RbNaCO3 in P3m1, -1.5% uniaxial strain along [0001] by DFT-PBEsol -> calculated band gap 3.00 eV
MoTaS4 in No. 187 by r²SCAN+rVV10 -> calculated band gap 0.00 eV
PtCoSi2 in No. 26, +1.5% (001) biaxial strain by optB88-vdW -> calculated band gap 0.00 eV
γ-Zn3P2O8 in No. 14 by GLLB-SC -> calculated band gap 6.43 eV
Al3GaIn2N6 in No. 156, at a pressure of 10 GPa by GW (G0W0@PBE) -> calculated band gap 2.17 eV
NbTaLi2O6 in No. 148, -1.5% (0001) biaxial strain by HSE06@PBE -> calculated band gap 4.76 eV
wurtzite lithium chloride by GW (G0W0@LDA) -> calculated band gap 8.81 eV; vs observed: LiCl (NaCl structure, Fm-3m): band gap 9.4 eV
PdCoMn2 in No. 123, uniaxially strained by +2% along [001], zero transverse strain by DFT-PBEsol -> calculated band gap 0.00 eV
nickel phosphorus trisulfide in No. 12, +0.75% (001) biaxial strain by r²SCAN0 -> calculated band gap 4.07 eV; vs observed: unstrained NiPS3 (monoclinic, C2/m): band gap 1.6 eV (approximate)
MnS in R-3m by DFT-r2SCAN -> calculated band gap 1.42 eV
3R-molybdenum disulfide, -1% (0001) biaxial strain by GLLB-SC -> calculated band gap 1.24 eV
Ga2InScO6 in No. 164, +2% biaxial (0001) strain at constant perpendicular cell length by DFT-PBE -> calculated band gap 1.91 eV
Sn3Ge3Si6N16 in P1 by DFT-PBEsol -> calculated band gap 2.54 eV
AlGa5P6 in No. 156 by HSE06@PBE -> calculated band gap 2.14 eV
H2CdSnO4 in No. 6, cell parameters taken from H2CdGeO4 by DFT-PBEsol -> calculated band gap 1.62 eV
Cs2Pb2Cl3I3 in Pmmm by DFT-PBE -> calculated band gap 1.35 eV